DFT results

| Formula | Symmetry | Functional | Remark | ΔH_mix relative to In5GaN2As4 (Cm) and Al5GaN2As4 (Cm) [meV per atom] |
|---|---|---|---|---|
| monoclinic ordered Al2In0.5Ga0.5NAs2 | Cm | DFT-PBEsol | doubtful: the cell and its end members may not have kept one structure | 20.91 |
| Al2In3GaN2As4 | Cm | PET-OMAD-S (machine-learned potential) | doubtful: the cell and its end members may not have kept one structure | 63.76 |